Q: What does r2SCAN give for an In atom (bonded to 6 O at 2.09 to 2.22 Å) in a-InGaZnO<sub>4</sub> (cooling rate 3 K/ps) (defect-free, melt-quenched sample 8) (remark: such values missed their lab check, which had only other elements; a learned potential made the glass)?
A: The ¹¹⁵In nuclear quadrupole coupling constant (C_Q) is -156 MHz and the electric-field-gradient (EFG) asymmetry η is 0.85.